At the LC-ωPBE-D3(BJ)/SMD//B3LYP-D4 level, the aqueous cleavage of the Ta-O bond of TaO(OH)2-OTaO(OH)2 (a cluster model of Ta2O5) by water (helped by NH3) (3 further explicit waters, etchant at 1 mol/L, hydrolysis) (remark: this method missed its lab check; in ωB97M-V/SMD it lies below a neighboring minimum, so is no barrier from that side; includes the metal's uptake of water; the metal may hold too few waters; forms with a further bridge, which can be much lower, were left out) shows a Gibbs energy of the transition state relative to the separated reactants (Ta-O breaks, 25 °C) of -32.7 kJ/mol.
According to LAK with a full core hole on r2SCAN geometries, an O atom (neighbours Zn at 1.96 Å (which has 4 O), Zn at 2.06 Å (5 O), In at 2.08 Å (5 O), Zn at 2.14 Å (4 O)) in a-In–Ga–Zn–O with cation ratio In:Ga:Zn = 3:1:1 (quenched sample no. 4, free of defects, convolved with a 1 eV broadening function, energies calibrated on the observed peak of ZnO) (remark: such values missed their lab check; a learned potential made the glass) has an onset of the O K-edge absorption (where the cross-section reaches 0.25 Mb) of 531.17 eV, a centroid of the O K-edge absorption (over 528 to 548 eV) of 538.44 eV, a peak energy of the O K-edge absorption (1st of 4 peaks) of 534.1 eV, a peak energy of the O K-edge absorption (2nd of 4 peaks) of 537.0 eV, a peak energy of the O K-edge absorption (3rd of 4 peaks) of 540.8 eV and a peak energy of the O K-edge absorption (4th of 4 peaks) of 544.8 eV.